DFT-PBEsol predicts that CsKPb2Bi2 (Cm, monoclinic) (remark: doubtful: this method may have relaxed the cell to another structure than the given one) has a density of states within about 0.4 eV of the Fermi level of 0.309 states/eV per atom.
HSE12+SOC predicts that ZrW2MoN2 (P4mm, tetragonal) has a density of states within about 0.2 eV of the Fermi level of 0.211 states/eV per atom.
HSEsol predicts that Zr3Ti3Ta2N2 (Fmmm, orthorhombic) (remark: doubtful: the cell and its end members may not have kept one structure) has an energy of mixing from Ti3TaN and Zr3TaN in the Pm-3m structure of 27.96 meV/atom.
DFT (r2SCAN) gives a P-on-S substitution in CrNi3S4 (P-43m, cubic) (1 of 16 replaced) a density of states within about 0.4 eV of the Fermi level of 0.648 states/eV per atom, a spin polarisation near the Fermi level of -25.75 %, a net spin moment of the cell of 4.653 μB and a largest spin moment on one atom of 0.449 μB.
hybrid DFT (HSE06) predicts that Cd3HgZn2Se6 (Cm) has a calculated widest gap near the Fermi level of 1.337 eV and a calculated gap between filled and empty levels of 1.337 eV.
PBEsol+DMFT predicts that a neutral Y-on-Zn antisite in Y2Co2Zn (P4/mbm, tetragonal) (calculated in a cell of 30 atoms) has a largest lasting moment of a d shell in the paramagnet of 0.236 μB and a largest instantaneous moment of a d shell of 1.424 μB.
SOGGA predicts that a slab model of the (11-20) surface of Rb2K2BeAs2 (~8 Å thick, indexed on the ordered crystal's axes, outermost Be replaced by Fe) has an ionization potential of 2.6 eV.
hybrid DFT (HSE06) predicts that a neutral missing Ir atom (site 3 of 4) in ZrTa2Ir9 (P4/mmm, tetragonal) (24-atom supercell, referenced to the pure elements) (remark: doubtful: it includes the strain energy of another functional's geometry) has a defect formation energy of 4.1 eV.
hybrid DFT (HSE06) predicts that Cd substituting for Al (next to 3 As and 1 P) in Al2BPAs2 (P3m1) (1 in 8) has a calculated widest gap near the Fermi level of 0.633 eV and a calculated gap between filled and empty levels of 0.000 eV.
evGW@r2SCAN gives InGa3Al4As8 (C2, monoclinic) a calculated widest gap near the Fermi level of 1.585 eV and a calculated gap between filled and empty levels of 1.585 eV.
hybrid DFT (HSE06) gives a slab model of the (11-20) surface of BaSr2Cu (around 9 Å in thickness, indices relative to the ordered structure's axes) a calculated band gap of 0.0 eV.
optB88-vdW gives a two-dimensional structure of PdTeI2 (P21/m, monoclinic) (layer count 1) an ionization potential of 5.8 eV.